reaction MoO2F2(g) + 3 SiH4(g) → Mo(s) + SiF2(g) + 2 SiH3OH(g) + 2 H2(g) | CCSD(T) with measured sublimation enthalpies | ΔH_r at 298 K -3.39 eV
reaction TiCpCl3(g) + 5 AlH3(N(CH3)3)(g) → Al3Ti(s) + AlCp(g) + AlCl3(g) + 5 N(CH3)3(g) + 15/2 H2(g) | ωB97M-V with measured sublimation enthalpies and rev-vdW-DF2's formation energy of the solid (remark: this method missed its lab check) | ΔH_r at 298 K 0.61 eV
reaction Ru(CH3)Cp(CO)2(g) + 3 N2H4(g) → Ru(s) + 6 HCN(g) + 2 CO(g) + 7 H2(g) | ωB97M-V with measured sublimation enthalpies (remark: this method missed its lab check) | ΔH_r at 298 K 5.42 eV
reaction 3/2 [RhCl(PF3)2]2(g) + 11/2 SiH4(g) → Rh3Si4(s) + 6 PF3(g) + 3/2 SiCl2(g) + 11 H2(g) | CCSD(T) with measured sublimation enthalpies and rev-vdW-DF2's formation energy of the solid | ΔH_r at 298 K -3.28 eV
reaction 1/2 [IrCl3]2(g) + 3/2 HCHO(g) → Ir(s) + 3/2 CO(g) + 3 HCl(g) | ωB97M(2) with measured sublimation enthalpies (remark: the same calculation in ωB97M-V missed its lab check) | ΔH_r at 298 K -1.93 eV
reaction Ni(PF3)4(g) + SiH3N(CH3)2(g) → NiSi(s) + 4 PF3(g) + CH3NCH2(g) + 2 H2(g) | ωB97M-V with measured sublimation enthalpies and rev-vdW-DF2's formation energy of the solid (remark: this method missed its lab check) | ΔH_r at 298 K 1.27 eV
reaction 31 Ni(tmeda)Cl2(g) + 12 SiCl4(g) + 55 H2(g) → Ni31Si12(s) + 31 tmeda(g) + 110 HCl(g), tmeda: tetramethylethylenediamine | CCSD(T) with measured sublimation enthalpies and rev-vdW-DF2's formation energy of the solid | ΔH_r at 298 K 59.40 eV
the reaction Rh(acac)(cod)(g) + 63/2 O3(g) → Rh(s) + 11 CO2(g) + 2 CO(g) + 63/2 O2(g) + 19/2 H2O(g), acac: acetylacetonate, cod: 1,5-cyclooctadiene | ωB97M(2) with measured sublimation enthalpies (remark: the same calculation in ωB97M-V missed its lab check) | ΔH_r at 298 K -125.00 eV
reaction Co(acac)2(g) + 2 SiH3CH3(g) → CoSi2(s) + 4 C2H2(g) + 4 CO(g) + 9 H2(g), acac: acetylacetonate | ωB97M(2) with measured sublimation enthalpies and rev-vdW-DF2's formation energy of the solid (remark: the same calculation in ωB97M-V missed its lab check) | ΔH_r at 298 K 12.67 eV
the reaction CoCl2(g) → Co(s) + Cl2(g) | ωB97M-V with measured sublimation enthalpies (remark: this method missed its lab check) | ΔH_r at 298 K 0.98 eV
reaction 2 Ni(acac)2(g) + SiCl4(g) + 4 H2(g) → Ni2Si(s) + 4 CH3C(O)CHCCH2(g) + 4 HCl(g) + 4 H2O(g), acac: acetylacetonate | ωB97M(2) with measured sublimation enthalpies and rev-vdW-DF2's formation energy of the solid (remark: the same calculation in ωB97M-V missed its lab check) | ΔH_r at 298 K 8.68 eV
reaction Ni(iPr-amd)2(g) + 2 SiH4(g) → NiSi2(s) + 2 CH3CH(CH3)NC(CH3)NC(CH3)CH3(g) + 5 H2(g), iPr-amd: N,N'-diisopropylacetamidinate | ωB97M-V with measured sublimation enthalpies and rev-vdW-DF2's formation energy of the solid (remark: this method missed its lab check) | ΔH_r at 298 K -0.77 eV
reaction 3 Ir(Me-amd)(CO)2(g) + 10 SiH2I2(g) → Ir3Si5(s) + 5 SiI4(g) + 3 CH3CHNCH3(g) + 3 CH2NH(g) + 6 CO(g) + 17/2 H2(g), Me-amd: N,N'-dimethylacetamidinate | ωB97M-V with measured sublimation enthalpies and rev-vdW-DF2's formation energy of the solid (remark: this method missed its lab check) | ΔH_r at 298 K -1.01 eV
the reaction 2 Ir(Me-amd)(CO)2(g) + 11 AlH3(N(CH3)3)(g) → Ir2Al9(s) + 2 AlH2(Me-amd)(g) + 11 N(CH3)3(g) + 4 CO(g) + 29/2 H2(g), Me-amd: N,N'-dimethylacetamidinate | ωB97M-V with measured sublimation enthalpies and rev-vdW-DF2's formation energy of the solid (remark: this method missed its lab check) | ΔH_r at 298 K -4.50 eV
TiCl4(g) + 7/6 Al(CH3)3(g) → TiAl(s) + 1/6 AlCl3(g) + 7/2 CH3Cl(g) | CCSD(T) with measured sublimation enthalpies and rev-vdW-DF2's formation energy of the solid | ΔH_r at 298 K 3.94 eV
the reaction W(C6H6)2(g) + 2 SiH4(g) → WSi2(s) + 6 C2H2(g) + 4 H2(g) | ωB97M-V with measured sublimation enthalpies and rev-vdW-DF2's formation energy of the solid (remark: this method missed its lab check) | ΔH_r at 298 K 8.89 eV
reaction RuCp2(g) + AlH3(N(CH3)3)(g) → RuAl(s) + 2 CpH(g) + N(CH3)3(g) + 1/2 H2(g) | ωB97M-V with measured sublimation enthalpies and rev-vdW-DF2's formation energy of the solid (remark: this method missed its lab check) | ΔH_r at 298 K -0.96 eV
reaction 3 Ir(acac)(CO)2(g) + SiHCl3(g) + H2(g) → Ir3Si(s) + 3 CH3C(O)CHCCH2(g) + 3/2 CO2(g) + 9/2 CO(g) + 3 HCl(g) + 3/2 H2O(g), acac: acetylacetonate | ωB97M-V with measured sublimation enthalpies and rev-vdW-DF2's formation energy of the solid (remark: this method missed its lab check) | ΔH_r at 298 K 6.81 eV
reaction Co(iPr-dad)2(g) + SiCl4(g) → CoSi(s) + 4 CH3CHCH2(g) + 4 HCN(g) + 4 HCl(g), iPr-dad: 1,4-diisopropyl-1,4-diazabutadiene | ωB97M-V with measured sublimation enthalpies and rev-vdW-DF2's formation energy of the solid (remark: this method missed its lab check) | ΔH_r at 298 K 8.39 eV
reaction NbCp(CO)4(g) + 2 SiHCl3(g) + 17/6 H2(g) → NbSi2(s) + 5/3 CH3CCH(g) + 4 CO(g) + 6 HCl(g) | CCSD(T) with measured sublimation enthalpies and rev-vdW-DF2's formation energy of the solid | ΔH_r at 298 K 6.79 eV
reaction TiCl4(g) + 5/2 SiHCl3(g) + 3/2 H2(g) → TiSi(s) + 3/2 SiCl4(g) + 11/2 HCl(g) | CCSD(T) with measured sublimation enthalpies and rev-vdW-DF2's formation energy of the solid | ΔH_r at 298 K 3.65 eV
reaction Ni(PF3)4(g) + 1/2 [Al(N(CH3)2)3]2(g) → NiAl(s) + 4 PF3(g) + 3 CH3NCH2(g) + 3/2 H2(g) | ωB97M(2) with measured sublimation enthalpies and rev-vdW-DF2's formation energy of the solid (remark: the same calculation in ωB97M-V missed its lab check) | ΔH_r at 298 K 7.67 eV
reaction Mo(CO)6(gas) + 2 SiH2I2(gas) ⟶ MoSi2(solid) + 6 CO(gas) + 4 HI(gas) | CCSD(T) with measured sublimation enthalpies and rev-vdW-DF2's formation energy of the solid | ΔH_r at 298 K 3.15 eV
reaction Ir(acac)3(g) + Al(CH3CH(CH2)CH3)3(g) → IrAl(s) + 9/2 CH2CCHCCH(g) + 3/2 CO2(g) + 3 CO(g) + 15 H2(g), acac: acetylacetonate | ωB97M-V with measured sublimation enthalpies and rev-vdW-DF2's formation energy of the solid (remark: this method missed its lab check) | ΔH_r at 298 K 23.56 eV